Task: estimate the HISS result for S_Br in triclinic PtCl₂Br₂ (P-1) (substitution level 1/14).
Answer: calculated largest energy gap near the Fermi level 2.061 eV, calculated energy gap between occupied and unoccupied states 2.061 eV, net spin magnetisation per cell 1 μ_B and largest on-site spin moment 0.688 μ_B

Task: estimate the DFT-PBEsol result for a (110)-oriented tetragonal V₂In surface (I4/mmm) (4.5 Å thick).
Answer: density of states within about 0.2 eV of the Fermi energy 1.231 states/eV per atom

Q: What does DFT-r2SCAN give for neutral V_Te in orthorhombic Mg₂Cd₂S₃Te (Cmmm) (supercell size: 32 atoms)?
A: The average outward breathing displacement of the defect's nearest neighbours is -0.424 angstrom and the largest displacement of a host atom is 0.680 angstrom.

Q: What does DFT-r2SCAN give for a (110)-oriented orthorhombic Y₂Ni₃ surface (Cmce) (8.8 Å thick)?
A: The work function is 3.36 eV.

Q: What does DFT-PBEsol give for Li4Sr4As3P (Pm)?
A: The ρ is 3.954 g/cm³, the mean nearest-neighbour distance is 2.797 angstrom, the length of lattice vector a is 7.509 angstrom, the lattice parameter b is 4.456 angstrom, the c lattice constant is 7.958 angstrom and the β (conventional cell) is 90.14 °.

Task: estimate the DFT-PBEsol result for a (001)-oriented orthorhombic Ta₃WMo₈ surface (Immm) (14.3 Å thick).
Answer: surface energy per unit area 3.78 J m-2

Q: What does DFT-r2SCAN give for P_C in hexagonal Nb₂CN (P6₃/mmc) (substitution level 1/8)?
A: The energy of substitution is 0.31 eV.

Q: What does optB88-vdW give for As_C in monoclinic mercury(II) cyanamide (HgCN₂) (P2₁/c) (substitution level 1/8) (remark: doubtful: it includes the strain energy of another functional's geometry)?
A: The energy of substitution is 2.77 eV.